{"formula": "amorphous InGaZnO4 quenched at 270 K/ps", "case": "Ga atom (with a share of the trapped electrons; neighbours O at 1.82, 1.90 and 1.93 Å; nearest metal In at 2.72 Å; 1.63 Å from the defect) at an O vacancy (charge 0; the missing O was bonded to 2 In and 1 Ga; nearest metals Ga at 1.6 Å, In at 1.7 Å, In at 2.5 Å, In at 3.5 Å and In at 3.5 Å)", "xc": "r²SCAN", "remark": "such values missed their lab check; a learned potential made the glass", "⁷¹Ga QCC (C_Q) [MHz]": 21.4, "η (EFG)": 0.71}